First-principles data

Crystal & System & Theory & Remark & Result \\
\hline
porous low-k organosilicate glass (SiCOH) with two methyl groups per three Si atoms (simulated as Si$_{27}$C$_{18}$O$_{45}$H$_{54}$) & reaction Si-CH3 + NH3 → Si-NH2 + CH4 of one molecule with one Si-CH3 bond, after the molecule has cleaved one typical 1.84 Å bond between the attacked Si center with 3 O and 1 C ligands and a leaving C connected to 3 H and 1 Si at 109, 111 and 112 degrees to that bond & r2SCAN+rVV10 & the glass is a bond-switching model & net charge on the attacked Si by Bader partitioning 3.23 e; q$_{Bader}$(N of the molecule) -1.62 e \\
hydrogenated amorphous SiCN with 39 atomic percent hydrogen (simulated as Si$_{36}$N$_{22}$C$_{28}$H$_{54}$) & reaction Si-CH3 + H2S → Si-SH + CH4 of one molecule with one Si-CH3 bond, at one 1.87 Å bond picked as typical, with the attacked Si bonded to 1 H and 3 C, and the leaving C to 3 H and 1 Si at angles of 105°, 113° and 114° to the bond, with the molecule beside it, before it reacts & r2SCAN+rVV10 & the glass is a bond-switching model & net charge on the attacked Si by Bader partitioning 2.74 e; QTAIM charge of the leaving C atom -0.70 e; q$_{Bader}$(S of the molecule) 0.00 e; QTAIM charge of the transferred H atom -0.06 e \\